First-principles data

| compound | case | functional | average Au–S(ligand) bond length [Å] | number of H-bonds donated by the solute to the outer waters | hydrogen-bond number N<sub>HB</sub> (donor: outer waters, acceptor: solute) |
|---|---|---|---|---|---|
| Au(CH<sub>4</sub>N<sub>2</sub>S)<sub>2</sub>⁺ (aq) | linear, singlet, ligand bound by 2 S; ligand, in any protonation state: thiourea | B3LYP-D4/C-PCM with 12 explicit outer waters | 2.336 | 4 | 2 |